| Compound | System | Functional | Nearest-neighbor Mg-W distance (shortest) [Å] | Bader partial charge on the Mg solute [e] | Extra boundary-normal displacement of the grains compared with the clean boundary (positive = expansion) [Å] |
|---|---|---|---|---|---|
| Mg-doped Σ5 (310)[001] symmetric tilt grain boundary in bcc W | substituting for W, 1.26 solute atoms per nm² | r2SCAN meta-GGA | 2.61 | 1.56 | 0.01 |